r2SCAN gives a (103)-oriented surface of tetragonal LaScGe [I4/mmm] (terminated by half a layer of Sc over Ge) a Δz of surface Sc (positive away from the slab center) of -0.12 Å. r2SCAN predicts that a (110)-oriented surface of cubic HoB6 [Pm-3m] (terminated by half a layer of HoB2 over 2 B) has a Δz of surface Ho (positive away from the slab center) of -0.43 Å and a Δz of surface B (positive away from the slab center) of -0.03 Å. r²SCAN+rVV10 predicts that the (10-110) surface of SnSb2Te4 [R-3m] (ending in Te over Sb) has a Δz of surface Te (positive away from the slab center) of -0.11 Å. r2SCAN predicts that a (0001)-oriented surface of trigonal Ba6Pd2Ag [P-31m] (terminated by half a layer of Ag over 3 Ba) has a Δz of surface Ag (positive away from the slab center) of -0.03 Å. r2SCAN predicts that a (010)-oriented surface of orthorhombic Ca2HfO4 [Pbam] (terminated by O over Ca) has a Δz of surface O (positive away from the slab center) of -0.12 Å. r2SCAN gives a (210)-oriented surface of cubic Zn2Ge3O8 [P4_332] (terminated by O (out of 4 O) over O, half a layer of Zn, Ge2O3, 3 O (out of 4 O) and 2 Zn) a Δz of surface O (positive away from the slab center) of 0.12 Å. r2SCAN gives a (110)-oriented surface of cubic Co7Ga [Fm-3m] (terminated by half a layer of Co over Co3Ga) a Δz of surface Co (positive away from the slab center) of -0.26 Å. r2SCAN gives a (100)-oriented surface of θ-CuAl2 [I4/mcm] (terminated by half a layer of Cu over Al) a Δz of surface Cu (positive away from the slab center) of -0.34 Å. r2SCAN gives the (100) surface of KCuUS3 [Cmcm] (ending in KCuUS3 over KCuUS3) a Δz of surface K (positive away from the slab center) of -0.02 Å, a Δz of surface Cu (positive away from the slab center) of -0.50 Å and a Δz of surface U (positive away from the slab center) of -0.19 Å. r2SCAN predicts that a (001)-oriented surface of monoclinic Lu2Si2O7 [P2_1/c] (terminated by half a layer of O over Si, O, Lu, O, O, O, Lu, O, Si and 2 O) has a Δz of surface O (positive away from the slab center) of -0.10 Å. r²SCAN+U predicts that a (10-10)-oriented surface of hexagonal perovskite BaNiO3 (terminated by Ba over O) has a Δz of surface Ba (positive away from the slab center) of -0.21 Å. r²SCAN+rVV10 predicts that a (001)-oriented surface of orthorhombic Y3SbTe2 [Immm] (terminated by Te over Y) has a Δz of surface Te (positive away from the slab center) of 0.14 Å. r2SCAN predicts that a (133)-oriented surface of orthorhombic BaGe2O5 [Cmce] (terminated by 2 O (out of Ba2O10) over Ba2O8 (out of Ba2O10) and 4 Ge) has a Δz of surface O (positive away from the slab center) of -0.04 Å. r2SCAN predicts that a (110)-oriented surface of cubic V7Ge [Pm-3] (terminated by half a layer of V over 2 V and VGe) has a Δz of surface V (positive away from the slab center) of -0.17 Å. r2SCAN gives a (001)-oriented surface of orthorhombic LaCrS3 [Pnma] (terminated by S over La) a Δz of surface S (positive away from the slab center) of 0.03 Å. r2SCAN gives a (001)-oriented surface of orthorhombic HfNiGe [Pnma] (terminated by Ni over Ge) a Δz of surface Ni (positive away from the slab center) of -0.26 Å.